Computed values

GaAl3P2Sb2 (Cm), +1% biaxial strain in the (001) plane
functional: r2SCAN meta-GGA
volume: 24.9 A^3/atom

C4H5N3Se5 (P-1, triclinic)
functional: r²SCAN+D3(BJ)
volume: 15.9 A^3/atom

HgZn3S4 (P3m1), -1% biaxial strain in the (0001) plane
functional: GGA-PBEsol
volume: 20.3 A^3/atom

IrMnMoTa (P42/mmc, tetragonal)
functional: r2SCAN meta-GGA
remark: doubtful
volume: 15.3 A^3/atom

CdF6MgRb2 (Fm-3m, cubic), +2% biaxial strain parallel to (001)
functional: GGA-PBEsol
volume: 15.5 A^3/atom

CdHg4Se3Te2 (Cm, monoclinic)
functional: HISS
volume: 31.0 A^3/atom

C4Nb6TaW (P3m1, trigonal)
functional: HSE06 hybrid DFT
volume: 13.7 A^3/atom

cubic perovskite TlNiF3 (Pm-3m)
functional: HSE06 hybrid DFT
remark: not the ground state
volume: 14.0 A^3/atom

Ag3Nb (Fm-3m, cubic)
functional: r2SCAN meta-GGA
volume: 17.3 A^3/atom

BaBi4O12Sr (C2/m, monoclinic)
functional: GGA-PBEsol
volume: 16.7 A^3/atom

GeMnZr (P-62m, hexagonal), parallel magnetic moments
functional: MS-PBEl
volume: 16.9 A^3/atom

Hg2ZnSb2 (P3m1)
functional: PET-OMAD-S (machine-learned potential)
volume: 25.0 A^3/atom

AgIn2NaSe4 (I-42m, tetragonal)
functional: r2SCAN meta-GGA
volume: 29.1 A^3/atom

CdGa2O4 spinel, pressurized to 4 GPa
functional: WC
volume: 11.4 A^3/atom

GeNi2SiTa2 (Pmc21, orthorhombic)
functional: r2SCAN meta-GGA
volume: 13.6 A^3/atom

CoNi2Ta (Amm2, orthorhombic)
functional: SevenNet-l3i5 (machine-learned potential)
volume: 12.1 A^3/atom